Computed values

When the reaction BCl3 → BCl2* + Cl* (with further changes of bonds, opening one of the surface's Si-Ge bonds) on chlorine-passivated Si₀.₅Ge₀.₅(100)-(2×1) surface with a single Cl on every dimer atom (1.22 nm² cell) is calculated with r2SCAN+rVV10 (remark: one random arrangement of the alloy; other bonds change too), the length of the B-Ge bond created by the reaction, measured in the product is 2.23 Å and the length of the Cl-Si bond created by the reaction, measured in the product is 2.12 Å.

When the reaction BH3(g) + H* → BH2* + H2(g) (exchange with a surface group; the two bonds swap partners) at a surface Ge atom on H-covered Ge(111) (1.25 nm² cell) is calculated with r2SCAN+rVV10, the B-Ge internuclear distance across the new bond in the optimized product structure is 2.02 Å.